Simulation summary

CsMnBi (space group P4/nmm) (temperature: 300, mass of: Mn, mass: 130.0) was studied in Boltzmann equation in r²SCAN+rVV10, with Mn's mass set to 130 (remark: without scattering by spins), where its b-axis lattice thermal conductivity at 300 K (BTE, r2SCAN) with the atomic mass of one element changed equals 2.50 W m⁻¹ K⁻¹ and its lattice thermal conductivity along the c axis at 300 K (BTE, r2SCAN, one element's mass modified) equals 0.71 W m⁻¹ K⁻¹.